crystal; symmetry; system; method; hole conductivity effective mass (directional harmonic mean) [m_0]
monoclinic cadmium magnesium telluride CdMg₅Te₆; C2; +2% uniaxial strain along [010]; optB88-vdW; 0.440